First-principles data

## Co5IrNi3 (P31m)
HSE06 results
remark: doubtful: the cell isn't fully relaxed
net magnetization: 1.5 μB per atom

## Zn4TaPN6 (Cm)
r2SCAN results
remark: without LO-TO splitting
maximum zone-center phonon frequency (no LO-TO splitting): 901 cm-1